First-principles data

Task: estimate the DFT-PBEsol result for rubidium lead iodide (RbPbI₃) (Cmcm).
Answer: Voigt–Reuss–Hill shear modulus 6.36 GPa, aggregate Young's modulus Y (VRH) 16.81 GPa, Voigt-Reuss-Hill Poisson ratio ν_VRH 0.322, longitudinal wave velocity of the polycrystalline aggregate 2.146 km/s and v_t (polycrystal) 1.099 km/s

Q: What does DFT-PBE give for lithium lead oxide (Li₂PbO₂) (C2/c)?
A: The crystallographic density D_x is 5.578 g/cm³, the average nearest-neighbor distance ⟨d_NN⟩ is 1.910 Å, the cell parameter a is 7.573 Å, the cell length b is 8.861 Å, the unit-cell edge length c is 5.854 Å and the conventional-cell β is 129.9 deg.

Task: estimate the DFT-PBE result for GaAlSb2 (Cm) (+1.6% uniaxial strain along [001]).
Answer: directionally averaged hole effective mass (harmonic mean) 0.134 m0

Task: estimate the PBE0@PBE result for SnCd₂Li₄GeS₈ (Pm) (P = 1 GPa).
Answer: computed direct gap E_g,dir 3.943 eV

Q: What does MACE-MPA-0 (machine-learned potential) give for AlGaB₂N₄ (Cm) (uniaxial [001] strain of +1.5%)?
A: The volume per atom is 8 Å³/atom.

Q: What does HSEsol give for a 2D form of platinum selenide (PtSe₂) (in-plane uniaxial ε = +0.5%, ⊥ shortest lattice translation)?
A: The electron affinity χ is 4.3 eV.

Task: estimate the PET-OMat-S (machine-learned potential) result for a 2D form of FeAlP₂S₆ (uniaxial ε = -2.4% along the shortest lattice translation).
Answer: strain energy 4.155 meV/atom and σ_2D (uniaxial, tensile positive) -1.892 N/m

Q: What does DFT-PBEsol give for intermetallic LuAuSn (P6₃mc)?
A: The electronic density of states at the Fermi level N(E_F) is 0.147 states/eV per atom.